Cu$_4$Te$_3$ in No. 166 by rev-vdW-DF2 -> net magnetization 0.00 Bohr magnetons per atom
ReW$_5$VTa in No. 160 by r²SCAN -> net magnetization 0.00 Bohr magnetons per atom
Li2CrO3 in C2/c by r²SCAN+U -> net magnetization 0.00 Bohr magnetons per atom
SbTe$_2$ in No. 164 by rev-vdW-DF2 -> net magnetization 0.00 Bohr magnetons per atom
Na2InIrS4 in P2/c by r²SCAN -> net magnetization 0.00 Bohr magnetons per atom
Bi$_2$La in No. 12 by r²SCAN -> net magnetization 0.00 Bohr magnetons per atom
Hg$_5$Ba in No. 191 by PBEsol -> net magnetization 0.00 Bohr magnetons per atom
Cu$_2$Pb$_2$Tl$_2$GeSiO$_8$ in No. 2 by r²SCAN+U -> net magnetization 0.00 Bohr magnetons per atom
Ti2InN in P63/mmc by PBEsol -> net magnetization 0.00 Bohr magnetons per atom
ZrY$_5$N$_4$F$_4$ in No. 166 by r²SCAN+D4 -> net magnetization 0.00 Bohr magnetons per atom
Zn$_3$SiAs$_4$ in No. 121 by r²SCAN+rVV10 -> net magnetization 0.00 Bohr magnetons per atom
Ni$_9$ZnSi$_2$AsO$_{16}$ in No. 166 by r²SCAN+U (remark: the magnetic order is undecided) -> net magnetization 0.00 Bohr magnetons per atom
GaMn$_3$Ba$_2$GeAs$_3$ in No. 1 by r²SCAN (remark: the magnetic order is undecided) -> net magnetization 0.50 Bohr magnetons per atom
In$_2$Ge$_2$O$_6$F in No. 227 by r²SCAN+rVV10 -> net magnetization 0.00 Bohr magnetons per atom
W$_2$TaHg$_3$S$_6$ in No. 26 by r²SCAN+rVV10 -> net magnetization 0.00 Bohr magnetons per atom
GeS in P21/m by optB86b-vdW -> net magnetization 0.00 Bohr magnetons per atom
HgSiF$_6$ in No. 148 by r²SCAN -> net magnetization 0.00 Bohr magnetons per atom
Zn$_3$HgO$_4$ in No. 31 by r²SCAN -> net magnetization 0.00 Bohr magnetons per atom
ZrSiO in No. 129 by r²SCAN -> net magnetization 0.00 Bohr magnetons per atom
Bi$_5$Pd$_3$Te in No. 107 by PBEsol -> net magnetization 0.00 Bohr magnetons per atom
Al$_4$GaSb$_5$ in No. 160 by r²SCAN+rVV10 -> net magnetization 0.00 Bohr magnetons per atom
PtCoO$_2$ delafossite by r²SCAN -> net magnetization 0.00 Bohr magnetons per atom
CuCeS$_2$ in No. 14 by r²SCAN (remark: the magnetic order is undecided) -> net magnetization 0.25 Bohr magnetons per atom
Ba$_3$Ti$_3$O$_{12}$B$_2$ in No. 189 by HSE06 -> net magnetization 0.00 Bohr magnetons per atom
Ge7Te8 in Fm-3m by r²SCAN+rVV10 -> net magnetization 0.00 Bohr magnetons per atom
AlZnAsTe in No. 160 by r²SCAN+rVV10 -> net magnetization 0.00 Bohr magnetons per atom
Sn$_2$Al$_2$O$_7$ in No. 227 by r²SCAN -> net magnetization 0.00 Bohr magnetons per atom
KO$_2$ in No. 15 by HSE06+D3 (remark: the magnetic order is undecided) -> net magnetization 0.33 Bohr magnetons per atom
V$_2$O$_5$ in No. 85 by r²SCAN+U+rVV10 -> net magnetization 0.00 Bohr magnetons per atom
GaGe in Cmcm by r²SCAN -> net magnetization 0.00 Bohr magnetons per atom
NaVO3 in R3c by r²SCAN -> net magnetization 0.00 Bohr magnetons per atom
Mg$_3$Ge$_2$Te$_6$ in No. 163 by HSE06 -> net magnetization 0.00 Bohr magnetons per atom